Simulation summary

Q: What does RPBE//rev-vdW-DF2 give for the surface reaction Al(CH2CHCH2)(CH3)2_ads → Al(CH2CHCH2)(CH3)_ads + CH3_ads on Ni2Al3(10-11), Al termination?
A: The ETS − EIS, with the adsorbed reactant as initial state is 0.40 eV and the ETS − E(gas-phase reactant) is -0.69 eV.

Task: estimate the optB88-vdW on rev-vdW-DF2 geometries result for an ordered monolayer of the carboxylic acid C5H10O2 (R-COOH → RCOO* + ½ H2, R = butyl) on bare Ti(0001) substrate (3.85 molecules/nm², 2 per cell) (remark: this kind of calculation missed its lab check; r2SCAN+rVV10's magnetism here may be an artefact; such changes were mostly too negative; noisy by about 0.05 eV; a carboxylate has bent over, and binds through its carbon too; without spin, though the layer may be magnetic).
Answer: ΔΦ -1.46 eV

Task: estimate the r2SCAN meta-GGA result for a Ga atom (bonded to 4 O; 3.30 Å from the defect) at an O vacancy (charge +2; the missing O was bonded to 1 In, 1 Ga and 1 Zn; nearest metals In at 2.1 Å, Ga at 2.1 Å, Zn at 2.4 Å, In at 3.2 Å and Ga at 3.3 Å) in amorphous multicomponent oxide with In, Ga and Zn cations in a mole ratio of 3:1:1 (remark: such values missed their lab check; a learned potential made the glass).
Answer: ⁷¹Ga quadrupole coupling C_Q (eQV_zz/h) 14.7 MHz and electric-field-gradient (EFG) asymmetry η 0.73

Task: estimate the HSE06 hybrid DFT result for Al on Si's site next to Al on Si's site in Si2N2O [Cmc21] (in its lowest form at each charge) (remark: not checked against measurements).
Answer: (0/−1) charge transition level above the VBM 0.71 eV, pressure dependence of the (0/-1) level above EV, d(ET − EV)/dP 10 meV/GPa and shift per unit pressure of the (0/-1) trap depth measured from the conduction band edge, EC − ET 48 meV/GPa

Q: What does LC-ωPBE-D3(BJ)/SMD//B3LYP-D4 give for acidic In–As hydrolysis (cluster: In(OH)2(H2O)-AsH2, model for: InAs, etchant: aq. H3O⁺) (microsolvated by 3 additional H2O, c(etchant) = 1 mol/L, bond hydrolysis) (remark: this method missed its lab check; includes the metal's uptake of water; the metal may hold too few waters)?
A: The G(intermediate) − G(separated reactants) at 25 °C (bond intact, no new metal-bound group other than water) is -8.5 kJ/mol, the free energy of the second transition state (In–As bond breaking) relative to the isolated reactants at 25 °C is 18.6 kJ/mol and the G_rel of the product complex (25 °C, reference: infinitely separated reactants) is 2.0 kJ/mol.

Q: What does r2SCAN meta-GGA give for Ru substituting for Sc at the Σ3 (112)[1-10] symmetric tilt grain boundary in L12 Al3Sc (one solute atom per 1.64 nm²) (remark: not checked against measurements)?
A: The E_seg at the most stable segregation site, relative to a substitutional site in bulk Al3Sc (negative if bound) is -1.47 eV.

Task: estimate the r2SCAN+rVV10 result for the reaction O-H* + O-AlMe2* → (O)2AlMe* + CH4 (later ligand exchange; following O-H* + AlMe3 → O-AlMe2* + CH4; the grafted Al is bonded to two O and one OH of the surface) on monoclinic HfO2(001) hydroxylated to 7.6 bridging OH/nm² (periodic cell with a 1.06 nm² cross section) (remark: charges from the smooth valence density).
Answer: Bader atomic charge on the reacting O centre at the saddle point -1.34 e, Bader atomic charge on the reacting H centre at the saddle point 0.44 e, Bader atomic charge on the reacting Al centre at the saddle point 2.42 e and Bader atomic charge on the reacting C centre at the saddle point -0.52 e

Task: estimate the RPBE on rescaled r2SCAN geometries result for the substitutional Rh-F pair (both on Cu sites) in Cu [Fm-3m, #225] (supercell of 108 sites, relaxed pair distance 4.33 Å, unrelaxed 4.37 Å, 1 shared host neighbour) (remark: the same calculation in r2SCAN missed its lab check on indium's pairs in Cu and Ag).
Answer: binding energy (positive for attraction) 0.007 eV

Task: estimate the GGA-PBEsol result for the band of the Ge-Si stretch of SiH2 bonded to Cl and Ge (one mode per cell) at the reacting site after the step SiH2Cl2(g) → SiH2Cl* + Cl* (at two bonded surface atoms (bare Si and bare Ge)) on H/Si(110) (H-capped everywhere but the reacting site) (lateral cell size 1.3 nm²) (remark: not checked against measurements; the product may have lower forms; less sure, as it couples to atoms that were held).
Answer: infrared band strength per cell for out-of-plane polarisation 0.0 km/mol

Q: What does RPBE//r2SCAN+rVV10 give for the reaction AsH2* + H* → AsH* + H2(g) (elimination from an adsorbed fragment; the group's H leaves with the other site's H, and its As atom bonds to that site) at two bonded surface atoms (Al-AsH2 and As-H) on otherwise clean AlAs(110) surface (1.36 nm² slab cell) (remark: not checked against measurements)?
A: The ΔE_rxn (separated products) is 0.23 eV.

Task: estimate the HISS result for O vacancy in the vicinity of the a-SiO2/a-Al2O3 interface (2.6 Å into the amorphous Al2O3 from interface 1, total charge 0, reaction: the O vacancy + H2 → 2 H on its cations) (remark: one path at one site in one model; not checked against measurements).
Answer: forward reaction barrier 0.41 eV, back-reaction barrier, Eb,rev 2.63 eV and ΔE = E_final − E_initial -2.22 eV

Task: estimate the r2SCAN on r2SCAN+rVV10 geometries result for a C atom (in C8H21N2Si; bonded to 2 H, C and N; one of 4 alike) of reacted SiH2(NEt2)2 (split into C8H21N2Si (on N and Si) and H (on Si)) on clean β-Si3N4(0001) surface (adsorbed at an areal density of 0.67/nm²) (remark: the surface is metastable, as it has a lower form; other products may be lower).
Answer: Bader effective charge of carbon in the ground state 0.21 e, C Bader charge (core-hole state, incl. hole charge) -0.78 e, Bader electron gain ΔN of the adsorbate in response to core ionization (overestimates the transferred charge) 0.17 and range (max − min) of C 1s shifts over like atoms in the initial-state approximation 0.38 eV

Task: estimate the r2SCAN meta-GGA result for B interstitial in a-Ta36Si14N50 (relaxation started from the biggest holes in the network, averaged over sites) (remark: not checked against measurements; a learned potential made the glass; the glass settled further at some sites; an estimate, as the glass settled further at some sites).
Answer: solution energy relative to bulk B 0.03 eV

Q: What does HSE06 ΔSCF on r2SCAN+rVV10 geometries give for a surface N atom (bonded to 3 Ga, and to C of the adsorbate; level with the adsorbate-free surface's top heavy atom) beside intact adsorbed C2H4 on bare GaN(10-10) (coverage 1.01 per nm²) (remark: its lab check passed, but had no case like this)?
A: The N 1s core-level binding energy (CLBE, from the surface's pre-adsorption vacuum level, aligned to one measured peak) is 401.99 eV and the N 1s core-level shift with respect to the substrate line is 0.20 eV.

Task: estimate the r2SCAN meta-GGA result for the C–Y complex (CO–YAl) in alpha-Al2O3 [R-3c, #167] (most stable geometry for each charge state) (remark: the supercell may bias an open shell's anisotropy; not checked against measurements).
Answer: slope of the defect formation energy versus biaxial strain in the (001) plane (tensile positive) for charge state 0 -531 meV/%, dE_f/dε for uniaxial stress ∥ [100] (ε > 0 in tension, q = 0, min. over orientations) -223 meV/% and dE_f/dε for uniaxial stress ∥ [100] (ε > 0 in tension, q = 0, max. over orientations) -155 meV/%

Task: estimate the HSE06-D3(BJ)//r2SCAN+rVV10 with a CCSD(T) cluster correction result for the reaction O-H* + SiH3Me → O-SiH2Me* + H2 (first ligand exchange) on α-cristobalite SiO2(101) with 4.9 single silanols per nm² (1.63 nm² cell) (remark: not checked against measurements).
Answer: pre-reaction adsorption energy (negative = energetically favorable) -0.35 eV, reaction energy after byproduct desorption, relative to the separated reactants -1.03 eV, net energy change for adsorption plus surface reaction, starting from separated reactants and excluding product desorption -1.08 eV and energy change on desorption of the product molecule (adsorbed → gas) 0.05 eV